Calculated properties

[r2SCAN + T-matrix and Boltzmann transport] zinc blende AsB, substitutional chromium on the boron site, 1×10^20 uncharged defects per cm³, each with 3 unpaired electrons (remark: this method missed its lab check; leaves out scattering by the defect's spin or reorientation; rough, as an atom is too loosely held to be harmonic): mean phonon relaxation rate due to defect scattering at 1.5 THz = 48 ns⁻¹, mean phonon relaxation rate due to defect scattering at 2 THz = 30 ns⁻¹, mean phonon relaxation rate due to defect scattering at 3 THz = 60 ns⁻¹, mean phonon relaxation rate due to defect scattering at 4 THz = 150 ns⁻¹, mean phonon relaxation rate due to defect scattering at 6 THz = 88 ns⁻¹, mean phonon relaxation rate due to defect scattering at 8 THz = 76 ns⁻¹
[PBEsol + Landauer transport] Σ37 (750)[001] symmetric tilt grain boundary in bcc Nb (remark: the same calculation in r2SCAN missed its lab check): AR = 0.474 fΩ m², mean reflection coefficient for electrons = 47.4 %, areal Landauer conductance = 1.000 ×10¹⁵ S/m²
[r2SCAN-D4//PBE0-D3(BJ)] gas-phase reaction AlCl2(OtBu) → AlCl2(OH) + Me2C=CH2 (remark: not checked against measurements): ΔH(298 K) of reaction = 63.0 kJ/mol
[r2SCAN+rVV10] 180-degree domain wall lying in (100) in ferroelectric Pca21 ZrO₂, tetragonal mode keeps its sign, polar-layer registry maintained, lattice strain of -1.5% in a and 0% in b, normal to the polar direction (remark: not checked against measurements): theoretical bandgap (of a single domain, on the supercell's k-mesh) = 4.4 eV, theoretical bandgap (with the walls, on the supercell's k-mesh) = 4.3 eV, upward shift of the valence band top from its single-domain position = 0.03 eV, conduction band edge energy referenced to the single-domain conduction band edge = -0.11 eV
[ωB97M-V//ωB97X-D3(BJ)] gas-phase ion-pair formation e⁻ + Ta(iPr)Cl4 → TaCl4⁻ + iPr⁺ + e⁻ (remark: not checked against measurements; a ground state's spin is unsure): minimum energy thermochemically required for the reaction at 0 K = 7.33 eV
[PBE0-D3(BJ)/SMD//B3LYP-D4] SiF₃-NH₂ + H2O reaction in aqueous solution (Si–N cleavage, silicon nitride cluster model), 3 additional explicit water molecules, pure water, associative mechanism (remark: this method missed its lab check; the change with temperature is unreliable; ωB97M-V's Si-N barriers are far below those from measured etch rates): log10 of the Eyring rate constant per bond (s⁻¹) in pure water at 80 °C = 7.2, log10 of the Eyring rate constant per bond (s⁻¹) in pure water at 160 °C = 8.1
[LAK on r2SCAN geometries] amorphous In-Ga oxide (In:Ga = 1:2), O atom (bonded to 3 Ga; to 1 In and 2 Ga without the defect; 2.08 Å from the defect) at an O vacancy (charge +2; the missing O was bonded to 4 Ga; nearest metals Ga at 2.1 Å, Ga at 2.1 Å, Ga at 2.1 Å, Ga at 2.2 Å and Ga at 3.3 Å) (remark: such values missed their lab check; a learned potential made the glass): NQCC C_Q for ¹⁷O = 4.17 MHz
[optB88-vdW//r2SCAN+rVV10] bare Mo(110), MoCl5 adsorbed on a full inhibitor layer of trimethoxy(phenyl)silane (bound by SiPh(OMe)3 → SiC9H13O3* + ½ H2; 1.3 per nm²), less one molecule per cell,, 1.54 nm² cell (remark: not checked against measurements; a better pose may have been missed; the adsorbed precursor is ionized, so this holds only at about one per cell): energy change on adsorption of the intact molecule (negative if bound) = -1.20 eV
[ωB97X-D3(BJ)] gaseous Ga(NH2)⁺, doublet, cation of: amidogallium: Ga–N distance = 2.355 Å
[r2SCAN+rVV10] initially bare Pt(111), after adsorbing 1.2 Br per nm², 0.80 nm² cell (remark: from a provisional projection; r2SCAN+rVV10's magnetism here may be an artefact): pre-modification mean ICOHP of the Pt-Pt back bonds that survive, at surface Pt that becomes bonded to 1 added Br = -1.08 eV, mean ICOHP of the intact Pt–Pt back bonds after modification, for surface Pt bonded to 1 added Br = -1.00 eV
[r2SCAN+rVV10] a shorted capacitor of polar (Pca21) Hf0.5Zr0.5O2 (001) between B-ended ZrB2(0001) electrodes, 8 cation planes thick, ordered alloy, AlB2-type ZrB2 strained to fit the film, abrupt single-domain model, polarization counted from cubic fluorite, at the interface that the polarization points toward (remark: not checked against measurements; the film reconstructed here): areal density of contacts between zirconium in the film and boron in the electrode = 16.4 per nm², closest Zr(film)···B(electrode) contact = 2.45 Å, average Zr(film)–B(electrode) bond length = 2.70 Å, areal density of contacts between hafnium in the film and zirconium in the electrode = 3.8 per nm², closest Hf(film)···Zr(electrode) contact = 3.78 Å, average Hf(film)–Zr(electrode) bond length = 4.01 Å
[r2SCAN+rVV10//rev-vdW-DF2] reaction W(cyclo[CCHCHCHCHCH])(C6H6)* → W(C6H6)* + cyclo[CCHCHCHCHCH]* on Si-terminated tetragonal WSi2(112) (remark: this method puts whole depositions too far uphill): ΔE of reaction with adsorbates at infinite separation = -1.85 eV
[ωB97M-V//ωB97X-D3(BJ)] gaseous Ir(O2CH)⁺, cation of: (formato)iridium: lowest-energy spin multiplicity = 2
[HSE06 on r2SCAN+rVV10 geometries] polar orthorhombic (Pca21) Hf0.5Zr0.5O2 with Sn on 6.25% of the cation sites, stress-free, one quasi-random Hf15Zr15Sn2O64 cell (remark: not checked against measurements): theoretical bandgap (counting any defect levels) = 5.4 eV
[PBEsol on HSE06 geometries] α-Al₂O₃, fluorine–hydrogen defect pair (F(O)–Hᵢ), charge +1, spin 1/2, about C1 symmetry, nucleus: O with 4 Al at 1.87 to 1.97 Å and 1 H at 2.06 Å, 2.06 Å from the atom with the most spin (remark: this charge is never the stable one): isotropic hyperfine interaction with the oxygen-17 nucleus = -33.5 MHz, uniaxial hyperfine constant b of the oxygen-17 nucleus (A∥ = a + 2b) = -8.86 MHz, e²qQ/h for ¹⁷O = 2.03 MHz, integrated spin magnetization in the atom's Voronoi volume = 0.051 electrons
[harmonic transition-state theory on r2SCAN+rVV10//rev-vdW-DF2] reaction cyclo[CH(SiH2)CHCHCHCH]* → cyclo[CH(SiH)CHCHCHCH]* + H* on Si-terminated ZrSi2(021) (axes c < a < b) (remark: the same calculation in rev-vdW-DF2 missed its lab check on barriers): log10 of the forward rate constant in s⁻¹ at 200 °C = 7.4, log10 of the forward rate constant in s⁻¹ at 300 °C = 8.4, log10 of the forward rate constant in s⁻¹ at 400 °C = 9.1, base-10 logarithm of the per-site reverse rate constant in s⁻¹ at 300 °C and unit coverages = 5.6
[r2SCAN] Cu₂MgY₂ (P4/mbm, No. 127), r2SCAN lattice parameters and atomic positions: Fermi velocity averaged over the Fermi surface = 3.90 ×10⁵ m/s
[r2SCAN] MoSi₂ (I4/mmm, No. 139), silicon vacancy at a stacking fault on the (110) plane, displacement vector 1/4[11̄1]: relaxation volume at a bulk-like site far from the fault plane = -1.8 Å3
[binary-encounter-Bethe (BEB) theory on Hartree-Fock orbitals with an ωB97M-V threshold] gaseous SiH3(CF3), name: (trifluoromethyl)silane (remark: not checked against measurements): maximum total electron-impact ionization cross section = 7.89 Å², electron kinetic energy at the ionisation cross-section peak (E_peak) = 96 eV
[r2SCAN] Al₂Cu (I4/mcm, No. 140), freestanding (110) thin film (t = 1.84 nm), 17-layer slab, Al-terminated on both sides, outermost Al–Al interlayer spacing 1.35 Å before relaxation, ordered H adlayer on the top surface at 4.9 atoms/nm², transport along [11̄1̄] at 300 K (remark: not checked against measurements): ballistic conductance per unit width = 14.7 G₀/nm, ballistic Landauer conductance per cross-sectional area G/A = 0.619 ×10¹⁵ S/m², ballistic conductance per area normalized to the bulk value = 0.648, (σ/τ)/(σ/τ)_bulk at equal constant τ = 0.463, ballistic conductance ratio G/G_clean (same crystallographic direction) = 0.821
[PBEsol] tetragonal (P42/nmc) ZrO2 with Se on 1.56% of the anion sites, stress-free, Zr32O63Se cell (remark: not checked against measurements; the tetragonal cell is distorted, and is tetragonal only on average; the cell is held, and may deform if free): mean optical dielectric constant = 5.66
[HSE06] an O vacancy with added NH near the interface of amorphous HfO2 on amorphous InGa3Zn2O8, 0.7 Å into the amorphous InGa3Zn2O8 from interface 1 (remark: one site in one model): total spin magnetization in charge state 0 = 0.00 μB
[transition-state theory on r2SCAN on r2SCAN+rVV10 geometries] low-density amorphous SiO₂ network, one H2O molecule (remark: not checked against measurements; the glass is a bond-switching model; may hold only below about 10^5 Pa; uncertain by an order of magnitude or more; a real film may be far more permeable; in some cells what the saddle joins is unconfirmed, or a lower path may be missing, or the top is approximate, as no saddle converged, or one of the path's saddles is unconfirmed, so the barrier may be too low): lg P at 25 °C (permeability P in mol/(m·s·Pa), dilute permeant, median over 5 cells) = -12.6
[rev-vdW-DF2//r2SCAN+rVV10] SiH2Cl2 adsorbed on bare AlN(10-10), coverage 1.08 per nm², reacted: split into SiH2Cl (on Al and N) and Cl (on Al), 1 Si-Cl bond opened (remark: not checked against measurements; other products may be lower): energy of reactive adsorption from the gas phase, negative for exothermic adsorption = -3.66 eV